{"compound": "ZnLa2Si", "space_group": "P2_1/m, No. 11", "method": "OFR2", "remark": "doubtful: it includes the strain energy of another functional's geometry", "ΔEf [eV/atom]": -0.56}
{"compound": "cobaltite (CoAsS)", "method": "HSE06", "ΔEf [eV/atom]": -0.50}
{"compound": "Pt2Pd6AsP", "space_group": "Cm", "method": "r2SCAN", "ΔEf [eV/atom]": -0.34}
{"compound": "Sn3Y4La2N2", "space_group": "I-4m2, No. 119", "method": "HSE06", "remark": "doubtful: it includes the strain energy of another functional's geometry", "ΔEf [eV/atom]": -1.14}
{"compound": "Cd4ZnHgSe5Te", "space_group": "Cm", "method": "PET-MAD-S 1.6 (machine-learned potential)", "ΔEf [eV/atom]": -0.66}
{"compound": "Ni4Rh3PdAs2P2", "space_group": "I4mm, No. 107", "method": "PET-OMat-S (machine-learned potential)", "ΔEf [eV/atom]": -0.49}
{"compound": "vacancy-ordered double perovskite ZrRb2Cl6", "method": "HSE06", "ΔEf [eV/atom]": -2.11}
{"compound": "Sc4Te3SeCl4", "space_group": "Fmm2, No. 42", "method": "r2SCAN+D3(BJ)", "ΔEf [eV/atom]": -1.94}
{"compound": "Ga6MoNbZr8", "space_group": "I-42m, No. 121", "method": "PBEsol", "ΔEf [eV/atom]": -0.54}
{"compound": "In2ZnLa3", "space_group": "P-3m1, No. 164", "method": "PET-MAD-S 1.6 (machine-learned potential)", "ΔEf [eV/atom]": -0.51}
{"compound": "CaCO3", "space_group": "P-1, No. 2", "method": "r2SCAN+rVV10", "ΔEf [eV/atom]": -2.49, "experimental value": "CaCO3 (trigonal, R-3c): formation enthalpy -1207 kJ/mol"}
{"compound": "InAl4GaP3Sb3", "space_group": "Pm, No. 6", "method": "TM", "remark": "doubtful: the cell isn't fully relaxed", "ΔEf [eV/atom]": -0.20}
{"compound": "Ga5Al3Ca2", "space_group": "C222, No. 21", "method": "optB88-vdW", "remark": "doubtful: it includes the strain energy of another functional's geometry", "ΔEf [eV/atom]": -0.39}
{"compound": "Co2FeGe2", "space_group": "Pmma, No. 51", "method": "OFR2", "remark": "doubtful: it includes the strain energy of another functional's geometry", "ΔEf [eV/atom]": -0.17}
{"compound": "Sb4AsPTeS3", "space_group": "Cm, No. 8", "method": "rev-vdW-DF2", "ΔEf [eV/atom]": -0.19}
{"compound": "CdGeO3", "space_group": "R-3c", "method": "SevenNet-l3i5+D3(BJ) (machine-learned potential)", "ΔEf [eV/atom]": -1.42}